Computed values

Crystal & Case & Functional & Remark & Upper estimate of log10 of the uptake rate on Ru(0001) relative to SiO2 at 150 °C \\
\hline
bare ruthenium(0001) versus amorphous SiO2, OH coverage 4.1 nm⁻² & initial uptake of dicobalt hexacarbonyl tert-butylacetylene with no inhibitor, precursor at 10 Pa & transition-state theory on r2SCAN+rVV10 (no better than guessing on published processes) & this method missed its lab check on sticking probabilities; first steps on ideal surfaces, not a film's selectivity; one patch of a glass that a learned potential made; the limits are for a further step that takes 1 s or no time; the slab has a lower form; this approach missed its lab check on selectivity; uptake on Ru(0001) may be too high; uptake on SiO2 is rough & 13.6 \\